We ran r2SCAN+D3(BJ) on Sn2PtSe4S2 (space group C2/m) and found that its average electron effective mass is 0.36 mₑ.
When Ag4S3SeTe4Y4 (space group Pm, No. 6) is calculated with PBEsol, the average electron effective mass is 0.60 mₑ.
When Ge2Mg2SSe2Te (space group Cm, No. 8) is calculated with PBEsol (remark: doubtful), the average electron effective mass is 0.22 mₑ.
When LuScCu2O2SeS (space group Imm2) is calculated with r²SCAN, the average electron effective mass is 1.62 mₑ.
We ran TASK on SiSTe (space group P21/c) and found that its average electron effective mass is 0.63 mₑ.
When MgHg2Te3 (space group Imm2) is calculated with PBEsol (remark: doubtful: the gap is so narrow that the bands may be inverted), the average electron effective mass is 0.03 mₑ.
We ran BLYP+D3(BJ) on F18GeSn2Sr3 (space group R32, No. 155) and found that its average electron effective mass is 0.76 mₑ.
We ran LDA on Mg2Zn3SSe4 (space group R3m) and found that its average electron effective mass is 0.14 mₑ.